Ag<sub>3</sub>K<sub>3</sub>P<sub>2</sub> in R-3m, #166; DFT-PBEsol (remark: without LO-TO splitting); maximum zone-center phonon frequency (no LO-TO splitting) 322 1/cm
Ru2CuAl in Pmmm; DFT-PBEsol (remark: without LO-TO splitting); maximum zone-center phonon frequency (no LO-TO splitting) 328 1/cm
InAl<sub>2</sub>Ir<sub>3</sub>Ru<sub>3</sub>Zr<sub>3</sub> in Imm2, #44; HISS+SOC; theoretical band-gap energy 0.7 eV
Ag<sub>2</sub>LaSrSi<sub>2</sub> in P-3m1, #164; DFT (LDA); mean density of states in a window of roughly ±0.2 eV centred on E<sub>F</sub> 0.529 states/eV per atom
Ag<sub>4</sub>Au in I4/m, #87, at p = 5 GPa; DFT-r2SCAN (remark: without LO-TO splitting); maximum zone-center phonon frequency (no LO-TO splitting) 164 1/cm
Cs2MoF5 in P4/mmm, -1.5% biaxial strain in the (001) plane; DFT-PBEsol (remark: not the ground state); maximum spin magnetic moment on a single atom 1.858 μ_B; strain energy per atom 1.178 meV atom⁻¹; half-trace of the in-plane stress tensor (compression negative) -0.573 GPa
Zr2Si2TeSe in P4mm, -1% biaxial strain in the (110) plane; PET-OMAD-S (machine-learned potential); min. optical phonon freq. at Γ (imag. as negative) 95.06 1/cm
WMo2 in Cmcm; AM05; mean density of states in a window of roughly ±0.2 eV centred on E<sub>F</sub> 0.577 states/eV per atom
Al2NP in P3m1; PET-OMAD-S (machine-learned potential); single-crystal elastic constant C44 52.98 GPa; polycrystalline Poisson's ratio ν (Hill average) 0.308; Vickers hardness H<sub>V</sub> from an empirical formula 7.692 GPa; polycrystalline longitudinal sound velocity 8.172 km s⁻¹; polycrystalline shear wave velocity 4.302 km s⁻¹; Debye temperature derived from elastic moduli 581.7 K
PbSi<sub>4</sub>C<sub>5</sub> in Imm2, #44; PET-OMat-S (machine-learned potential); atomic volume 12 A^3/atom
LiSbSe2 in R-3m; DFT-PBEsol; theoretical band-gap energy 0.5 eV
AlCo<sub>2</sub>Ge<sub>2</sub> in P-3m1, #164; DFT (LDA); min. optical phonon freq. at Γ (imag. as negative) 155.1 1/cm
La2AuO2 in I4/mmm, on the lattice of Y2AuO2; r2SCAN+rVV10; theoretical band-gap energy 0.0 eV
ZnNb<sub>2</sub>C in P6<sub>3</sub>/mmc, #194, (10-10) plane strained biaxially by +1%; WC; atomic volume 14 A^3/atom
ordered W<sub>0.5</sub>Mo<sub>0.5</sub>Si<sub>2</sub> in P4/mmm, #123; r2SCAN+rVV10; mean density of states in a window of roughly ±0.4 eV centred on E<sub>F</sub> 0.098 states/eV per atom
MoS<sub>3</sub> in Imma, #74, (001) plane strained biaxially by -1%; GFN1-xTB (tight binding); mean density of states in a window of roughly ±0.2 eV centred on E<sub>F</sub> 0.553 states/eV per atom; strain energy per atom 2.256 meV atom⁻¹; half-trace of the in-plane stress tensor (compression negative) -1.622 GPa
BiY<sub>2</sub>O<sub>2</sub> in I4/mmm, #139; MACE-MPA-0 (machine-learned potential); atomic volume 21 A^3/atom
scheelite NbLuO<sub>4</sub>; DFT (LDA) (remark: doubtful: it includes the strain energy of another functional's geometry); formation energy from the elements -3.4 eV per atom
V2Ru in P4/mmm; GAM; formation energy from the elements -0.3 eV per atom
defect chalcopyrite Ga<sub>2</sub>MnSe<sub>4</sub>, (001) plane strained biaxially by -1.2%; DFT-HSE06; net spin moment 0.7 μ_B/atom
In<sub>2</sub>CuAuO<sub>4</sub> in P-6m2, #187, at p = 4 GPa; DFT-r2SCAN (remark: without LO-TO splitting); maximum zone-center phonon frequency (no LO-TO splitting) 730 1/cm
monoclinic NaLiSrBr4 in Cm, at 4 GPa; r2SCAN+rVV10; theoretical band-gap energy 4.8 eV
ilmenite-type ZnTiO3 in R-3; DFT-HSE06; atomic volume 10 A^3/atom
In<sub>2</sub>YS<sub>3</sub> in P-3m1, #164; PBEsol+SOC; theoretical band-gap energy 0.0 eV
Hf2SnS3Te3 in P3m1; PET-OMat-S (machine-learned potential) (remark: doubtful: it includes the strain energy of another functional's geometry); formation energy from the elements -0.8 eV per atom
Rb2AuCuSe2 in C2/m, on the lattice of Rb2AuCuTe2; DFT-HSE06; theoretical minimum direct band gap 2.271 eV
MgCa<sub>2</sub>Se<sub>3</sub> in Immm, #71; DFT-PBEsol; atomic volume 24 A^3/atom
fluorite-type CoSi<sub>2</sub> in Fm-3m, #225, (110) plane strained biaxially by +1%; DFT-r2SCAN; calculated density 5.035 g/cm³; mean NN distance 2.305 Å; min. Si–1NN distance 2.305 Å; longest Si bond length in the first coordination shell 2.316 Å; strain component in the direction normal to (110) -0.858 %; vs experimental value: unstrained CoSi2 (cubic, Fm-3m): density = 4.954 g/cm³
ScPd2Au in P4/mmm; DFT-HSE06 (remark: without LO-TO splitting); maximum zone-center phonon frequency (no LO-TO splitting) 202 1/cm
ordered CSi<sub>0.5</sub>Ge<sub>1.5</sub> in Cm, #8; DFT-HSE06; theoretical band-gap energy 0.0 eV
Y3Sc2InN6 in C2/m; MACE-MPA-0 (machine-learned potential); formation energy from the elements -1.4 eV per atom
Te<sub>4</sub>AsP<sub>3</sub>Cl<sub>4</sub> in P3m1, #156; rVV10 (remark: doubtful: it relaxed to a cell whose proportions differ from the given one's by over 8%); single-crystal elastic constant C44 20.24 GPa; ω<sub>max</sub>(Γ) of the simulation cell 309.9 1/cm; E<sub>mix</sub> (ref. TeAsCl and TePCl, both P3m1) -1.704 meV atom⁻¹; polycrystalline Poisson's ratio ν (Hill average) 0.255